Calculated properties

Compound; Space group; System; Method; Remark; Result
bare Cu(111); -; "reaction HfCp(NMe2)3 → C11H22HfN3* + H* (by C-H scission; HfCp(NMe2)3 = (cyclopentadienyl)tris(dimethylamido)hafnium) at a full inhibitor layer of 1,3-dimethylimidazol-2-ylidene (bound by IMe → C5H7N2* + ½ H2; 3.4 per nm²), 1.48 nm² cell"; optB88-vdW//r²SCAN+rVV10; "not checked against measurements; the inhibitors move aside, over an unknown barrier"; "saddle-point energy relative to the isolated reactants 0.99 eV; activation energy from the adsorbed state 2.01 eV; change in transition-state energy due to the inhibitor (inhibited − uninhibited, most favorable site on each) 1.52 eV"
gaseous CoI3⁻; -; quartet, anion of: cobalt triiodide; ωB97X-D3(BJ); -; "Co–I interatomic distance (central atom to ligand) 2.531 Å; θ(I–Co–I) 120 deg"
OH/NH-covered β-Si3N4(0001), with 6.0 OH nm⁻² and 6.0 NH nm⁻²; -; reaction O-H* + MoO2(acac)2 → O-MoO(OH)(acac)2* (MoO2(acac)2 = bis(acetylacetonato)dioxomolybdenum), surface cell area 1.50 nm²; r²SCAN+rVV10; "this method missed its lab check on barriers; a higher saddle may lie on the way; an unconfirmed saddle; the slab has a lower form"; "activation energy from the adsorbed state 1.23 eV; saddle-point energy relative to the isolated reactants -0.16 eV"
AlN(0001) with 3/4 ML NH2 and 1/4 ML NH3 on the top-layer Al atoms; -; reaction N-H* + Ru(EtCp)2 → N-Ru(EtCp)* + EtCpH (Ru(EtCp)2 = bis(ethylcyclopentadienyl)ruthenium), surface cell area 1.00 nm²; optB88-vdW//r²SCAN+rVV10; "r2SCAN+rVV10 missed its lab check on barriers; a lower path may exist; the polar slab has an unscreened field"; saddle-point energy relative to the isolated reactants 2.40 eV
bare Si(100), with buckled dimers (p(2×2)); -; "Cl atom (in Cl2Hf; bonded to Hf; one of 2 alike) of reacted HfCl4 (split into Cl2Hf (on Si) and 2 × Cl (on Si)), coverage 0.85 per nm²"; PBEsol ΔSCF on r²SCAN+rVV10 geometries; "its lab check passed, but had no case like this; other products may be lower"; Cl 2p3/2 binding energy (referenced to the vacuum level of the adsorbate-free surface, calibrated to one measured line) 204.09 eV
α-cristobalite SiO2(101) with a surface NH2 density of 4.9 nm⁻²; -; band of the torsion of CH3 bonded to N (one mode per cell) at the reacting site after the step N-H* + Hf(NEtMe)4 → N-Hf(NEtMe)3* + HNEtMe, 1.6 nm² surface cell; r²SCAN+rVV10; "one of several forms of this termination; the product may have lower forms"; participation of the named motion in the band 40 %
the gas-phase dissociation MoO(NH2)2⁻ → MoO(NH2)⁻ + NH2; -; -; ωB97M-V//ωB97X-D3(BJ); not checked against measurements; ΔE of dissociation at 0 K 3.67 eV
TS2 (GaF2(H2O)-OGa(OH)2(H2O) + H3PO4, Ga–O cleavage, Ga2O3 cluster model, aq.); -; "3 further explicit waters, etchant at 1 mol/L, a path on which the metal first binds the new group; at this point: 3 H transfers"; B3LYP-D4/C-PCM; -; "Ga(central)–O(leaving) bond length 1.998 Å; unsigned wavenumber of the imaginary mode 648 cm⁻¹"
gas-phase reaction TiCl3(OMe) → TiCl3 + OMe; -; -; a collision-limit estimate on ωB97M-V//PBE0-D3(BJ); "not checked against measurements; unsure, as CCSD(T) disagrees"; "log10 of the upper limit to the high-pressure-limit rate constant (s⁻¹) at 200 °C -21.9; log10 of the upper limit to the high-pressure-limit rate constant (s⁻¹) at 300 °C -14.8; log10 of the upper limit to the high-pressure-limit rate constant (s⁻¹) at 400 °C -9.8"
Ta(CH3)3Cl2* + AlI3* → Ta(CH3)3Cl* + AlClI3* step on the (110) surface of Al3Ta with Al termination; -; -; harmonic transition-state theory on rev-vdW-DF2; "this method missed its lab check on barriers; a bond is so stretched that an adsorbate may be little more than its pieces; no saddle was found on the path; further bonds break past the saddle"; log10 of the site-normalized backward rate constant in s⁻¹ at unit coverages, 300 °C 1.2
gadolinium-doped ZrO2 in the polar Pca2_1 phase, Gd on 6.25% of cation sites with compensating V_O on 1.56% of O sites; -; (111) layer strained biaxially by -2%, random alloy modelled by a single Zr30Gd2O63 SQS, no domain walls, long axis as 1 and polarization direction as 3, fluorite taken as the nonpolar reference; PBEsol; "not checked against measurements; the polar phase is strongly distorted"; effective thin-film piezoelectric coefficient d33,f (substrate-clamped, along the surface normal) 0.58 pm/V
AlN (wurtzite), Zn content 16.7% and Zr content 16.7% of cation sites; -; (0001) film, εxx = εyy = -2%, single SQS cell (Al32Zn8Zr8N48), single ferroelectric domain; r²SCAN+rVV10; -; "clamped-ion piezoelectric constant e33 -0.74 C/m2; e33, ionic part 2.33 C/m2; elastic constant C33 without internal-strain relaxation 441 GPa"
gas-phase dissociation W(iPr)F5 → W(iPr)F4 + F; -; -; r²SCAN-D4//ωB97X-D3(BJ); not checked against measurements; bond cleavage energy at 0 K 4.65 eV
Mg-Nb codoped zincblende GaN with 33.3% and 16.7% of the cations replaced, respectively; -; unstressed, disorder represented by a single Ga24Mg16Nb8N48 quasirandom cell; r²SCAN+rVV10; -; unit-cell volume per cation site 24.63 Å^3
the second transition state in the aqueous cleavage of the Si-Si bond of Si(OSiH3)2(SiH3)-SiH3 (a cluster model of silicon under its native oxide) by F⁻; -; "3 further explicit waters, etchant at 1 mol/L, associative path; at this point: Si-Si breaks"; ωB97M-V/SMD//B3LYP-D4; -; "Si-Si Wiberg bond order (bond to the leaving group) 0.26; IAO partial charge of the central Si 1.46 e; leaving-silicon IAO charge -0.20 e"
Si32C16O48H32 model of organosilicate glass (SiCOH) in which one bridge in four is CH2; -; reaction Si-C + H2 → Si-H + H-C of one molecule with one Si-C bond, attack at the Si of one SiO1C3 unit, 1.88 Å bond picked for low saddle-point energy, leaving C attached to 2 H and 2 Si at 107°, 108° and 117° to this bond; transition-state theory on r²SCAN+rVV10; "not checked against measurements; the glass is a bond-switching model; other bonds change too; no tunnelling or back reaction"; "lg A at 25 °C (prefactor A in s⁻¹, incl. ZPVE contribution) 11.6; log10 of the reaction rate constant k in s⁻¹ at 400 °C, starting from the molecular precursor state beside the bond -7.9; log₁₀ of the pseudo-first-order rate constant per bond in s⁻¹, in equilibrium with gas at 1 bar and 400 °C -13.5; lg A at 400 °C (prefactor A in s⁻¹, incl. ZPVE contribution) 11.5; log10 of the reaction rate constant k in s⁻¹ at 900 °C, starting from the molecular precursor state beside the bond 0.2; log₁₀ of the pseudo-first-order rate constant per bond in s⁻¹, in equilibrium with gas at 1 bar and 900 °C -5.1"
monoclinic As2Se3; P21/c; point defect F_Se, 4e site, 2 × As at avg. 2.41 Å, all Δμ = 0 vs. the pure elements; HSE06; not checked against measurements; "energy of defect formation with the Fermi level at the gap centre -1.67 eV; most stable charge state with the Fermi level at midgap 0.00 e; formation energy at the VBM for charge state +1 -2.64 eV; formation energy at the VBM for charge state 0 -1.67 eV; formation energy at the VBM for charge state -1 -0.44 eV"
aqueous-phase reaction of the OH⁻ anion with the cyclic silicon nitride cluster Si(OH)2NH(SiH2NH) that breaks the Si–N bond of Si(OH)2-NH; -; 3 added explicit waters, c(etchant) = 1 mol/L, along the associative path; DLPNO-CCSD(T)/CBS//B3LYP-D4 plus ωB97M-V/SMD solvation; "this method missed its lab check; ωB97M-V's Si-N barriers are far below those from measured etch rates"; "Gibbs free energy barrier at 25 °C (largest rise from the reactants or any preceding minimum) 47.7 kJ mol⁻¹; log10(k_Eyring/s⁻¹) per bond at 25 °C with 1 mol/L etchant 4.4"
bare Ir(111) slab; -; reaction MoO2Cl2 → MoO2Cl* + Cl*, surface cell area 1.02 nm²; rev-vdW-DF2//r²SCAN+rVV10; not checked against measurements; energy of the adsorbed products relative to the separated reactants -1.99 eV
Al3 Y1; P63/mmc; off-stoichiometric, +0.2 at.% Y; RPBE + transition-state theory with r²SCAN vibrations; "the same calculation in r2SCAN missed its lab check on diffusion in compounds; a lower path may exist"; "diffusion activation energy Q of Y in the c direction at 300 °C (net atomic transport, not tracer) 1.35 eV; log₁₀ of the c-axis Y diffusivity for net mass transport (not the tracer diffusivity) in cm²/s at 100 °C -22.6; log₁₀ of the c-axis Y diffusivity for net mass transport (not the tracer diffusivity) in cm²/s at 300 °C -16.2; log₁₀ of the c-axis Y diffusivity for net mass transport (not the tracer diffusivity) in cm²/s at 400 °C -14.5"
melt-quenched amorphous InGaZnO4 (quench rate 3 K/ps); -; "In atom (neighbours O at 2.13, 2.24, 2.25, 2.33 and 2.35 Å; H at 1.85 Å; nearest metal Ga at 3.10 Å; 1.85 Å from the defect) at an O vacancy holding one H (charge +1; as H on metal; the missing O was bonded to 3 In; nearest metals In at 1.9 Å, In at 2.2 Å, In at 2.3 Å, Ga at 2.9 Å and Ga at 3.5 Å)"; r²SCAN ΔSCF; "not checked against measurements; a learned potential made the glass; without the cell's charged background, about 0.2 eV higher per unit of positive charge"; XPS chemical shift ΔEb of the In 3d level relative to its mean in the defect-free film 0.28 eV
a-Si2N2O (NH2: 1.7 nm⁻², OH: 3.4 nm⁻², NH: 3.4 nm⁻²); -; reaction O-H* + GeH4 → O-GeH3* + H2, surface cell area 1.18 nm²; optB88-vdW//r²SCAN+rVV10; "r2SCAN+rVV10 missed its lab check on barriers; its edge-sharing tetrahedra may be unusually reactive; one patch of a glass that a learned potential made; the slab has a lower form"; "activation energy from the adsorbed state 1.47 eV; saddle-point energy relative to the isolated reactants 1.14 eV"
gas-phase reaction cyclo[C(CH2CH3)(SiI3)CHCHCHCH] → EtCp + SiI3; -; -; a collision-limit estimate on CCSD(T)//PBE0-D3(BJ) with Lindemann falloff; not checked against measurements; log10 of the upper limit to the rate constant in s⁻¹ at 300 °C in 100 Pa of N2 -4.8
Cl-substituted m-ZrO2(-111), initially bare, with 3.0 O per nm² removed and 2 Cl added for each; -; reaction O(surface) + 2 HCl(g) → 2 Cl(surface) + H2O(g), 1.33 nm² supercell; HSE06//r²SCAN+rVV10; not checked against measurements; "ΔEr averaged over coverage from 0 to this value -1.50 eV; avg. reaction energy, initial coverage 1.5 nm⁻², final coverage as stated -1.04 eV"